1. infinite-layer barium cuprate: r2SCAN+U E_hull 65 meV/atom, mass density 6.38 g/cc